Crystal  Space group  Functional  K0 [GPa]
BiSrSbO₆  P312, no. 149  r²SCAN  92
Au₃LaO₆  C2/c, no. 15  r²SCAN  85
GaRh₂Fe₃  P4/mmm, no. 123  r²SCAN  204
Ni₃Hg₄Ag₂F₃₀  P1̄, no. 2  r2SCAN+rVV10  37
MgLiNaGeSe₄  I4̄, no. 82  r2SCAN+rVV10  29
La2Rh  R-3m  r²SCAN  26
PtIr₂Zr  P4/mmm, no. 123  r²SCAN  276
PaO₄B  Pmma, no. 51  r2SCAN+rVV10  158
ReW₃C₄  P6̄m2, no. 187  r²SCAN  414
ordered BeGe₀.₅Si₀.₅P₂  I4̄, no. 82  r²SCAN  95
MgZn(CN2)2  I212121  r²SCAN  69
Cd₃SrGeS₆  Cc, no. 9  r²SCAN  38